First-principles data

(110) surface of silicon with every outermost atom terminated by a single fluorine atom, etch step (*Si)(*SiF)2SiF + MeOH(g) → (*Si)(*SiF)2Si(OCH3) + HF(g) (MeOH replacing F), lateral cell size: 1.25 nm² / r²SCAN+rVV10 / Si-O distance at the transition state (a bond that the reaction forms): 1.84 Å / F-H distance at the transition state (a bond that the reaction forms): 1.44 Å / scissile O–H bond length in the transition structure: 1.03 Å / scissile Si–F bond length in the transition structure: 2.28 Å / TS imaginary frequency (lower bound): 254 cm^-1